* α-quartz SiO₂(0001) with a geminal silanol surface concentration of 9.7 × 10¹⁴ cm⁻², reacted Zr(NMe2)4 (turned into C8H25N4Zr (with H from the slab, on O)), at a coverage of 0.70/nm²: r²SCAN on r²SCAN+rVV10 geometries (remark: other products may be lower) change in the vacuum energy level from the adsorbate-free to the adsorbate-covered surface -0.43 eV